DFT results

B2GP-PLYP-D3(BJ)//ωB97X-D3(BJ) predicts that gaseous Zn(NEt2) (name: (diethylamido)zinc) (remark: not checked against measurements) has a vertical ionization potential of 7.33 eV, a VEA of 0.97 eV, an adiabatic electron affinity (AEA) of 1.28 eV and a vertical detachment energy of the anion of 1.60 eV. ωB97M-V//ωB97X-D3(BJ) predicts that gaseous ZrCp(NH2)3 (name: triamido(cyclopentadienyl)zirconium) (remark: not checked against measurements) has a vertical ionization potential of 8.58 eV and an ionization energy (adiabatic) of 7.82 eV.